formula & space group & theory & remark & formation enthalpy [eV/atom] \\
\hline
tetragonal NiInSi & I4mm, #107 & PET-OMat-S (machine-learned potential) & doubtful: it includes the strain energy of another functional's geometry & 0.04 \\
monoclinic Sr₄RhTaO₈ & C2/m, #12 & SevenNet-0 (machine-learned potential) & - & -2.59 \\
tetragonal HfGeN₂ & P4/mmm, #123 & LAK & - & -0.45 \\
rhombohedral MnNiS₂ & R3̄m, #166 & r²SCAN & doubtful: it includes the strain energy of another functional's geometry & -0.58 \\
tetragonal Na₂Ag₂SeTe & P4mm, #99 & PBE+D3 & - & -0.60 \\
orthorhombic Hf₃Nb₅N₈ & Fmm2, #42 & MACE-MPA-0 (machine-learned potential) & - & -1.35 \\
rhombohedral Ti₃Ni₄ & R3̄, #148 & DFT-LDA & doubtful: it includes the strain energy of another functional's geometry & -0.41 \\
monoclinic Sn₃Pb₂Si & Cm, #8 & r²SCAN & - & 0.16 \\